[DFT (LDA)] Ni2CoPtB2 in Fmm2: density of states within about 0.2 eV of the Fermi level = 0.678 states/eV per atom, spin polarisation near the Fermi level = -10.00 %, largest spin moment on one atom = 0.724 μB
[PET-OMat-S (machine-learned potential)] Zn2SeTe in R3m: bulk modulus = 48 GPa
[Stillinger-Weber (force field)] Hg2Zn2SeTe3 in Cm: shear modulus (Hill average) = 17.91 GPa, Young's modulus (Hill average) = 48.17 GPa, Poisson's ratio (Hill average) = 0.345, longitudinal speed of sound in a polycrystal = 3.276 km/s, transverse speed of sound in a polycrystal = 1.594 km/s, elastic Debye temperature = 173.0 K
[DFT-PBEsol] NiCuAl4 in P4/mmm: volume = 15.3 Å³/atom
[DFT-PBEsol] Ti3SrBa2O9 in Amm2, -1.6% biaxial strain parallel to (001): mean electron effective mass = 0.60 m_e
[DFT-PBEsol] Al2GaIn3N6 in Cm, -2.4% biaxial strain parallel to (001): mean electron effective mass = 0.14 m_e
[WC] Ca2ZrHfO6 in R3m: hole mass (harmonic mean over directions) = 1.513 m_e
[PET-MAD-S 1.6 (machine-learned potential)] Mg3Cu5 in C222, -1% uniaxial strain along [001]: energy relative to the unstrained cell = 0.515 meV/atom, uniaxial stress, positive in tension = -1.181 GPa
[DFT-PBE] SrSnPb2 in P4/mmm, at 0.5 GPa: volume = 30.8 Å³/atom
[rev-vdW-DF2] HgPNI2 in Amm2: calculated smallest direct gap = 1.179 eV
[DFT (LDA)] AlGaSc2O6 in Cm: volume = 10.6 Å³/atom
[DFT (LDA)] TiFe in Pm-3m: mean Fermi velocity = 4.281 10⁵ m/s
[rSCAN] W3ZrS4Se4 in P-6m2, +2.4% biaxial strain in the (0001) plane: density of states within about 0.4 eV of the Fermi level = 0.139 states/eV per atom
[PBE0@PBE] MoS2 (molybdenum disulphide), nanosheet, uniaxially strained by +1% along a shortest lattice vector, transverse dimensions unchanged: calculated smallest direct gap = 2.763 eV
[DFT-PBE] WMoN2 in P-3m1, at 4 GPa: lattice constant a = 2.843 Å, lattice constant c = 5.734 Å, density = 12.74 g/cm³, mean distance to the nearest neighbour = 2.176 Å, shortest distance from Mo to its first shell of neighbours = 2.185 Å, longest distance from Mo to its first shell of neighbours = 2.185 Å
[PET-OMAD-S (machine-learned potential)] WTiAg2O6 in R3 (remark: without LO-TO splitting): highest zone-center phonon frequency = 871 cm-1